First-principles data

HISS+SOC gives WV3Ta2 [No. 166] a computed VBM–CBM gap of 0.00 eV.
HISS predicts that Mn2GeBr6 [No. 12] has a magnetic moment of 1.11 μB/atom.
PBEsol gives Ba3As2O8 [R-3m] (remark: doubtful: two programs disagree under PBEsol) a directionally averaged hole effective mass (harmonic mean) of 2.133 m_0.
SCAN+rVV10 gives Ag6Ni [No. 166] a density of states within about 0.2 eV of the Fermi energy of 0.371 states/eV per atom.